DFT results

NaCl-type scandium monobismuthide, (1 1 0) slab, 10.5 Å thick film; PBEsol; γ_surf: 1.05 J/m2
AgGaNBr (No. 160), (112̄0) slab, 10.0 Å thick film; PBE (remark: doubtful: it includes the strain energy of another functional's geometry); γ_surf: 0.12 J/m2
NaGaSe₂ (No. 140), (1 0 1) slab, 9.9 Å thick film; PBE+D3(BJ) (remark: doubtful: it includes the strain energy of another functional's geometry); γ_surf: 0.62 J/m2
Nb₃CN₂ (No. 38), (0 1 0) slab, 9.1 Å thick film; PBEsol; γ_surf: 3.41 J/m2
ferruccite (sodium fluoborate) (No. 63), (0 0 1) slab, 6.9 Å thick film; PBEsol (remark: doubtful: it includes the strain energy of another functional's geometry); γ_surf: 0.12 J/m2
orthorhombic TiNiSi (Pnma), (001) surface, 13.9 Å film; PET-OMat-S (machine-learned potential); γ_surf: 2.39 J/m2
GeSi₃C₃Sn (No. 156), (112̄0) slab, 8.3 Å thick film; r2SCAN; γ_surf: 0.92 J/m2
Au (Fm-3m), (001) surface, 8.2 Å film; rSCAN (remark: doubtful: it includes the strain energy of another functional's geometry); γ_surf: 0.99 J/m2; vs measured: Au (Fm-3m): mean surface energy 1.4 J/m² (solid-vapor)